Calculated properties

Task: estimate the r2SCAN result for the (110) surface of Nb<sub>8</sub>Ru (I4/mmm).
Answer: γ<sub>surf</sub> 2.34 J m-2

Q: What does r2SCAN give for the (10-11) surface of SrBi<sub>3</sub>O<sub>6</sub> (R-3)?
A: The γ<sub>surf</sub> is 0.32 J m-2.

Task: estimate the r2SCAN+rVV10 result for the (100) surface of Bi<sub>2</sub>S<sub>3</sub> (bismuth sulfide) (Pnma).
Answer: γ<sub>surf</sub> 0.30 J m-2

Q: What does r2SCAN give for the (010) surface of Sc3Fe (Cmcm)?
A: The γ<sub>surf</sub> is 1.03 J m-2.

Q: What does r2SCAN give for the (021) surface of La<sub>2</sub>Pd<sub>2</sub>Al (C2/c)?
A: The γ<sub>surf</sub> is 1.04 J m-2.

Task: estimate the PBEsol result for the (113) surface of BaAg<sub>3</sub>Al<sub>5</sub> (Cmcm).
Answer: γ<sub>surf</sub> 0.95 J m-2

Q: What does r2SCAN give for the (100) surface of perovskite scandium chromite?
A: The γ<sub>surf</sub> is 1.90 J m-2.

Q: What does r2SCAN give for the (011) surface of La<sub>2</sub>In<sub>3</sub>Sn<sub>3</sub> (Pmmm)?
A: The γ<sub>surf</sub> is 0.75 J m-2.

Q: What does r2SCAN give for the (021) surface of Sr<sub>2</sub>Ag<sub>5</sub>Cd<sub>5</sub> (Pmmm)?
A: The γ<sub>surf</sub> is 0.76 J m-2.

Q: What does r2SCAN+rVV10 give for the (010) surface of Mg<sub>2</sub>CdZn<sub>2</sub>Se<sub>5</sub> (Imm2)?
A: The γ<sub>surf</sub> is 0.53 J m-2.

Task: estimate the r2SCAN result for the (100) surface of Tl<sub>2</sub>SeCl<sub>4</sub> (P4/mmm) (remark: may be polar).
Answer: γ<sub>surf</sub> 0.33 J m-2

Task: estimate the r2SCAN result for the (510) surface of CdAl<sub>4</sub>As<sub>4</sub>S (Cm).
Answer: γ<sub>surf</sub> 0.70 J m-2

Q: What does r2SCAN give for the (102) surface of V<sub>6</sub>AlGe (P4/mmm)?
A: The γ<sub>surf</sub> is 2.38 J m-2.

Task: estimate the r2SCAN+rVV10 result for the (112) surface of BaZnBiAs (I4/mmm) (remark: perhaps lowered by a distortion).
Answer: γ<sub>surf</sub> 0.66 J m-2

Q: What does r2SCAN give for the (110) surface of Zn3MoN4 (Pmn21)?
A: The γ<sub>surf</sub> is 1.03 J m-2.

Task: estimate the r2SCAN+rVV10 result for the (10-10) surface of hexagonal barium titanium sulfide (P6<sub>3</sub>/mmc).
Answer: γ<sub>surf</sub> 0.46 J m-2

Task: estimate the r2SCAN+rVV10 result for the (150) surface of AgPtPS<sub>2</sub> (Cmc2<sub>1</sub>).
Answer: γ<sub>surf</sub> 0.95 J m-2

Task: estimate the r2SCAN result for the (111) surface of Cs<sub>3</sub>IO<sub>5</sub> (Cmcm).
Answer: γ<sub>surf</sub> 0.27 J m-2

Task: estimate the r2SCAN+rVV10 result for the (116) surface of Bi<sub>2</sub>O<sub>2</sub>Te (bismuth oxytelluride) (I4/mmm).
Answer: γ<sub>surf</sub> 0.61 J m-2

Q: What does r2SCAN+rVV10 give for the (131) surface of LaPdCd<sub>2</sub> (Cmcm)?
A: The γ<sub>surf</sub> is 1.22 J m-2.

Q: What does r2SCAN+rVV10 give for the (13-3) surface of Mg<sub>2</sub>CdS<sub>3</sub> (Cc)?
A: The γ<sub>surf</sub> is 0.71 J m-2.

Q: What does r2SCAN give for the (01-12) surface of AuAlO<sub>2</sub> (R-3m)?
A: The γ<sub>surf</sub> is 1.01 J m-2.

Task: estimate the r2SCAN+rVV10 result for the (130) surface of ordered Mg<sub>0.8</sub>Cd<sub>0.2</sub>Te (I-4).
Answer: γ<sub>surf</sub> 0.53 J m-2

Q: What does r2SCAN give for the (100) surface of Ag<sub>2</sub>CdSnTe<sub>4</sub> (I-4)?
A: The γ<sub>surf</sub> is 0.36 J m-2.